{"compound": "ScTiIn2", "space_group": "P4/mmm, tetragonal", "method": "r2SCAN meta-GGA", "quadrupole coupling size (Ti) [MHz]": 0.270, "highest NQR line (Ti) [MHz]": 0.058, "field gradient Vzz (In) [×10²¹ V/m²]": -14.5, "field gradient's asymmetry (In)": 0.04, "quadrupole coupling size (In) [MHz]": 271, "highest NQR line (In) [MHz]": 45.2}
{"compound": "ErLuAg2O4", "space_group": "P-3m1, trigonal", "method": "r2SCAN meta-GGA", "remark": "4f levels left out", "computed least direct gap [eV]": 2.88}
{"compound": "YbHfP2", "space_group": "R-3m, rhombohedral", "method": "r2SCAN meta-GGA", "interband ε2 (3 eV)": 10, "interband ε2 (5 eV)": 9.7}
{"compound": "LaPtBi2", "space_group": "P4/nmm, tetragonal", "method": "r²SCAN+rVV10", "electrons per atom (filled shells, La 5d)": 2.2, "electrons per atom (filled shells, La 4f)": 0.2, "band centre from the Fermi level (filled shells, La 4f) [eV]": -1.85, "electrons per atom (filled shells, Pt 5d)": 9.1, "band centre from the Fermi level (filled shells, Pt 5d) [eV]": -3.22, "electrons per atom (filled shells, Bi 6s)": 1.7}
{"compound": "Rh2ZrAl", "space_group": "Fm-3m", "method": "r2SCAN meta-GGA", "electrons per atom (filled shells, Rh 4d)": 8.4, "band centre from the Fermi level (filled shells, Rh 4d) [eV]": -3.38, "electrons per atom (filled shells, Zr 4d)": 2.9, "band centre from the Fermi level (filled shells, Zr 4d) [eV]": -3.60, "electrons per atom (filled shells, Al 3p)": 2.2, "band centre from the Fermi level (filled shells, Al 3p) [eV]": -3.84}
{"compound": "V4WRu5", "space_group": "P4/mmm, tetragonal", "method": "r2SCAN meta-GGA", "magnetisation [T]": 0.20, "spin polarisation at Fermi level [%]": 61}
{"compound": "Ba7SrTi8O24", "space_group": "I4mm", "method": "r2SCAN meta-GGA", "mean Bader charge (Ba) [e]": 1.58, "mean Bader charge (Sr) [e]": 1.64, "mean Bader charge (Ti) [e]": 2.30, "mean Bader charge (O) [e]": -1.29}
{"compound": "Zr3AuAl3Si2", "space_group": "P-62m", "method": "r2SCAN meta-GGA", "quadrupole coupling size (Al) [MHz]": 3.13, "highest NQR line (Al) [MHz]": 0.909, "field gradient Vzz (Si) [×10²¹ V/m²]": -2.12, "field gradient's asymmetry (Si)": 0.00}
{"compound": "Cs3Pb2Cl4F3", "space_group": "Imm2, orthorhombic", "method": "r²SCAN+SOC", "valence spin splitting [meV]": 15, "valence spin splitting coefficient α [eV Å]": 0.27, "conduction spin splitting [meV]": 220, "conduction spin splitting coefficient α [eV Å]": 1.2}
{"compound": "Ca4Au3Ga", "space_group": "Pmm2, orthorhombic", "method": "r2SCAN meta-GGA", "permittivity at 633 nm (ε1)": -8.2, "permittivity at 633 nm (ε2)": 8.4}
{"compound": "Pd2TiGe", "space_group": "I4/mmm", "method": "r2SCAN meta-GGA", "quadrupole coupling size (Ti) [MHz]": 19.9, "highest NQR line (Ti) [MHz]": 4.26, "field gradient Vzz (Ge) [×10²¹ V/m²]": 12.7, "field gradient's asymmetry (Ge)": 0.00, "quadrupole coupling size (Ge) [MHz]": 60.1, "highest NQR line (Ge) [MHz]": 10.0}
{"compound": "CsBaNpBr6", "space_group": "P-31c", "method": "r²SCAN+U", "quadrupole coupling size (Ba) [MHz]": 25.4, "highest NQR line (Ba) [MHz]": 12.7, "field gradient Vzz (Br) [×10²¹ V/m²]": 6.30, "field gradient's asymmetry (Br)": 0.78, "quadrupole coupling size (Br) [MHz]": 47.0, "highest NQR line (Br) [MHz]": 25.8}
{"compound": "C2H9ClFeN3O3S", "space_group": "P-1, triclinic", "method": "r²SCAN+rVV10", "electron mass (at 8° from [110]) [m_e]": 12, "electron mass (at 10° from the normal to the ab plane) [m_e]": 46}
{"compound": "GaTeSe2", "space_group": "P1", "method": "r²SCAN+rVV10 shifted to the HSE06 gap", "computed onset above band gap [eV]": 0.26, "onset of direct absorption at 10 per μm [eV]": 2.54, "direct absorption at 589 nm [per μm]": 5.9, "efficiency of an ideal solar cell 0.5 μm thick by direct absorption [%]": 23.5}
{"compound": "PdZnAl4", "space_group": "I4_1/amd, tetragonal", "method": "r2SCAN meta-GGA", "mean Bader basin volume (Pd) [Å³]": 34.9, "mean Bader basin volume (Zn) [Å³]": 27.9, "mean Bader basin volume (Al) [Å³]": 10.0}
{"compound": "C14H22O8P2S2", "space_group": "P-1", "method": "r²SCAN+rVV10", "elastic constant (C24) [GPa]": -0.5, "elastic constant (C25) [GPa]": 2.2, "elastic constant (C26) [GPa]": 0.5, "elastic constant (C34) [GPa]": 4.8, "elastic constant (C35) [GPa]": -0.1, "elastic constant (C36) [GPa]": -1.9}
{"compound": "PtP2S6", "space_group": "C2", "method": "r²SCAN+rVV10", "electrons per atom (filled shells, Pt 5d)": 8.3, "band centre from the valence band top (filled shells, Pt 5d) [eV]": -3.93, "electrons per atom (filled shells, P 3p)": 2.9, "electrons per atom (filled shells, S 3p)": 4.4, "band centre from the valence band top (filled shells, S 3p) [eV]": -2.84}
{"compound": "Sc2CoRh", "space_group": "P4/mmm, tetragonal", "method": "r2SCAN meta-GGA", "plasma frequency [eV]": 4.17, "rms Fermi velocity [×10⁵ m/s]": 5.86, "resistivity times mean free path [×10⁻¹⁶ Ω m²]": 17.7, "lowest plasma frequency [eV]": 3.90, "highest plasma frequency [eV]": 4.66, "resistivity times mean free path along best axis [×10⁻¹⁶ Ω m²]": 14.9}
{"compound": "Mg2Sn3O8", "space_group": "C2/m, monoclinic", "method": "r²SCAN+SOC", "valence spin splitting [meV]": 0.00, "valence spin splitting coefficient α [eV Å]": 0.00, "conduction spin splitting [meV]": 0.00, "conduction spin splitting coefficient α [eV Å]": 0.00}
{"compound": "Ti3PoCl7", "space_group": "P3m1, trigonal", "method": "r²SCAN+U+rVV10", "mean Bader basin volume (Ti) [Å³]": 10.2, "mean Bader basin volume (Po) [Å³]": 42.5, "mean Bader basin volume (Cl) [Å³]": 30.2}
{"compound": "KPbDyBr6", "space_group": "P-31c, trigonal", "method": "HSE06 hybrid DFT", "remark": "4f levels left out", "computed least direct gap [eV]": 5.12}
{"compound": "TlBiP2S7", "space_group": "P2_1/c, monoclinic", "method": "r2SCAN meta-GGA", "hole mass (at 12° from the normal to the ab plane) [m_e]": 0.79, "hole mass (along b) [m_e]": 1.4, "hole mass (at 12° from a) [m_e]": 3.2}
{"compound": "MgAg2Ga2", "space_group": "R-3m, rhombohedral", "method": "r2SCAN meta-GGA", "formation energy [eV per atom]": 0.00}
{"compound": "Zr2Rh2Ga", "space_group": "Immm", "method": "r2SCAN meta-GGA", "mean Bader basin volume (Zr) [Å³]": 14.6, "mean Bader basin volume (Rh) [Å³]": 21.6, "mean Bader basin volume (Ga) [Å³]": 16.1}